Calculated properties

HSE06 run on B2 PdCu (Pm-3m) (remark: without LO-TO splitting) finished: maximum zone-center phonon frequency (no LO-TO splitting) = 208 cm-1
r2SCAN run on MoCuAl4 (P4/mmm) finished: mean density of states in a window of roughly ±0.2 eV centred on E_F = 0.446 states/eV per atom, unscreened plasma energy averaged over polarisation directions = 4.483 eV, unscreened plasma energy in the basal plane = 4.447 eV, free-carrier plasma energy in the c direction = 4.554 eV, product of resistivity and electron mean free path, averaged over directions = 14.81 10⁻¹⁶ Ω m², ρλ figure of merit for basal-plane transport = 14.76 10⁻¹⁶ Ω m²
LDA run on Li2CdSnBr6 (R3) finished: mean electronic dielectric constant ε_∞ = 4.748, direction-averaged n(0) = 2.179
LDA run on Hf2TaSe3Te3 (P3m1) finished: mean density of states in a window of roughly ±0.2 eV centred on E_F = 0.430 states/eV per atom
BEEF-vdW run on La6BiSe12 (R-3) finished: mean density of states in a window of roughly ±0.4 eV centred on E_F = 0.372 states/eV per atom
TPSS run on TiCu3 (Pm-3m) finished: mean density of states in a window of roughly ±0.2 eV centred on E_F = 1.387 states/eV per atom, average v_F = 2.377 10⁵ m/s, degree of spin polarisation around E_F = 31.26 %, maximum local spin moment = 0.677 Bohr magnetons
MS1 run on CaSc2HfO6 (R-3) finished: formation energy = -3.55 eV atom⁻¹
r2SCAN run on Rb4OSe (P4/mmm) finished: formation energy = -1.09 eV atom⁻¹
PBEsol run on TaV2Ga (P4/mmm) finished: lowest zone-center optical phonon frequency (negative if imaginary) = 157.5 cm-1, e-ph resistivity at room temperature (I ∥ ab) = 28.70 uOhm cm, c-axis electron-phonon resistivity at room temperature = 24.59 uOhm cm, electron-phonon interaction constant lambda = 0.290, mean free path of electrons at room temperature = 5.816 nm
LDA run on Pt5S3Se5Te2 (P3m1) finished: mean density of states in a window of roughly ±0.4 eV centred on E_F = 0.302 states/eV per atom
PBEsol run on BaSrAl4O8 (P-31m) finished: mean electronic dielectric constant ε_∞ = 3.155, direction-averaged n(0) = 1.776, optical anisotropy Δn (n_e − n_o) = -0.029
r2SCAN run on TiTa2Mo6 (P-31m) finished: mean density of states in a window of roughly ±0.2 eV centred on E_F = 0.637 states/eV per atom
rVV10 run on Cu2VS4 (P-42m), +1.6% biaxial strain in the (001) plane finished: mean density of states in a window of roughly ±0.2 eV centred on E_F = 0.809 states/eV per atom, energy relative to the unstrained structure = 3.407 meV per atom, average of the two in-plane principal stresses (tension taken as positive) = 1.517 GPa
PBEsol run on ordered Pd4Te0.5S0.5 (P-4), -1.6% equibiaxial strain in (001) finished: lowest zone-center optical phonon frequency (negative if imaginary) = 63.19 cm-1
r2SCAN+SOC run on Ni2AuCd (P4/mmm), uniaxial [100] strain of -0.5% finished: atomic volume = 14.2 A^3/atom
r2SCAN+SOC run on TiSiCSn (R3m) finished: magnetic moment = 0.46 Bohr magnetons per atom
revTPSS run on GeSi6C (P3m1) (remark: doubtful: it includes the strain energy of another functional's geometry) finished: formation energy = 0.23 eV atom⁻¹
PET-OMat-S (machine-learned potential) run on CuHg2GaTe3S (Cm) finished: atomic volume = 29.7 A^3/atom
LDA run on ordered Ta0.5Nb0.5Mo (P4/mmm) finished: calculated energy band gap = 0.00 eV
r2SCAN+rVV10 run on CaZnP (C2/m) finished: calculated energy band gap = 0.93 eV
WC run on Sc4Zr2ZnGaC2 (I4/mmm) finished: mean density of states in a window of roughly ±0.4 eV centred on E_F = 0.451 states/eV per atom
PBEsol run on Ta3NbV4Al4 (Pmm2) finished: bulk modulus K = 180 GPa
r2SCAN run on NaGaSe2 (R-3m) finished: harmonic mean of the directional hole effective masses = 0.498 m_0
HSE06 run on HfTiMoZn (P4mm) finished: formation energy = -0.16 eV atom⁻¹
PBEsol+SOC run on zincblende magnesium telluride, applied [001]–[110] shear of +2.25% finished: calculated smallest valence-to-conduction band gap at the same k-point = 1.977 eV; vs measured: unstrained MgTe (zincblende, F-43m): band gap 3.4 eV (direct, low temperature)
MACE-MPA-0 (machine-learned potential) run on SrCaPt2Ge2Si4 (Amm2) finished: transverse wave speed c_T in a polycrystalline solid = 2.241 km/s, Θ_D (elastic) = 280.1 K
r2SCAN+D3(BJ) run on 4Hb-tantalum disulfide (P63/mmc) finished: lowest zone-center optical phonon frequency (negative if imaginary) = 19.45 cm-1
HSE06 run on Ag2InAuSn2 (P-4m2) finished: calculated energy band gap = 0.00 eV
LDA run on InHBr (Immm) finished: atomic volume = 22.8 A^3/atom
HSE06 run on LaAlTa2O8 (Cmmm) finished: atomic volume = 12.4 A^3/atom
HSE03 run on BaLuO6Br (P312), at p = 9 GPa finished: calculated smallest valence-to-conduction band gap at the same k-point = 2.820 eV
rSCAN run on GeSiO4 (I-4) finished: formation energy = -2.39 eV atom⁻¹